DFT results

Compound & Case & Theory & Remark & Result \\
\hline
rutile GeO$_2$ & complex of a vacant O site and an As-on-Ge substitution ($\mathrm{Va_{O}}$–$\mathrm{As_{Ge}}$), charge -1, atom: Ge with 5 O at 1.91 to 1.96 Å, 1.8 Å from the defect & HSE06 ΔSCF on r2SCAN geometries & such values missed their lab check & core-level Ge 2p binding-energy shift (relative to the perfect crystal) -1.30 eV \\
fluorine diffusion along the Σ5 (210)[001] symmetric tilt grain boundary in fcc rhodium & - & r²SCAN & this method missed its lab check & segregation energy from its most stable site in bulk Rh (negative if bound) -1.37 eV \\